Crystal & Space group & Functional & Excess of the least direct gap over the band gap by DD-r2SCANH [eV] \\
\hline
NaMgSb & P4/nmm & DD-r2SCANH with spin-orbit coupling & 0.14 \\